Simulation summary

According to HSE06, a substitutional Y atom in carbon (C) (Fd-3m) (charge +2, spin 3/2, about C3v symmetry, nucleus: C with 3 C at 1.48 to 1.51 Å and 1 Y at 2.00 Å, with the most spin, mean of 3 alike) (remark: the ground state is unsure) has an A(¹³C) principal value (smallest in magnitude) of 16.7 MHz, an intermediate-magnitude principal value of the ¹³C hyperfine tensor of 17.0 MHz, a largest-magnitude principal value of the ¹³C hyperfine tensor of 86.2 MHz and a core contribution to A_iso(¹³C) of -27.2 MHz.